With MS2, we obtain for Cr5Ge3 (I4/mcm) a formation energy per atom of 0.0 eV/atom.